{"compound": "Hf16Al31", "space_group": "Amm2", "system": "nonmagnetic calculation", "method": "r²SCAN", "formation energy [eV atom⁻¹]": -0.48}